Calculated properties

B segregated to the coincidence interface between Cu(111) and Ru(0001), most favourable solute site, one atom per 0.72 nm² of interface, 13:12 surface-cell matching, twisted by 16.1°, Ru lattice strained -2.7% and -2.7%; DFT-r2SCAN (remark: an idealized interface, with no sites tried inside the Ru); shortest B-Cu distance from the solute: 1.97 Å; shortest B-Ru distance from the solute: 2.02 Å; Bader charge of the B solute: -0.11 e; Voronoi volume of the B solute: 8.6 Å³